Cu3K2RbP2 (R-3m, #166); DFT (PBEsol) (remark: doubtful); average ε_∞ 7.761; zero-frequency electronic refractive index (directional average) 2.786
SnPb2CdS4 (C2/m, #12); DFT (PBEsol) (remark: doubtful); average ε_∞ 18.28; zero-frequency electronic refractive index (directional average) 4.275
ZnYGaSe2Te2 (C2); DFT (PBEsol) (remark: doubtful); average ε_∞ 9.237; zero-frequency electronic refractive index (directional average) 3.039
higher manganese silicide Mn4Si7; DFT (PBEsol) (remark: doubtful); average ε_∞ 26.29; zero-frequency electronic refractive index (directional average) 5.127
AuCsTe (Cmcm, #63); N12; average ε_∞ 4.596; zero-frequency electronic refractive index (directional average) 2.144
KBaHgBi (F-43m); DFT (PBEsol) (remark: doubtful); average ε_∞ 20.61; zero-frequency electronic refractive index (directional average) 4.540
MgCaRb2Sb2 (P-4m2, #115); DFT (PBEsol) (remark: doubtful); average ε_∞ 7.040; zero-frequency electronic refractive index (directional average) 2.653
Cs3Cl2Br (P-6m2); DFT-LDA; average ε_∞ 2.615; zero-frequency electronic refractive index (directional average) 1.617; n_e − n_o 0.036; lowest Γ-point phonon frequency excluding acoustic modes (imaginary reported as negative) 40.54 1/cm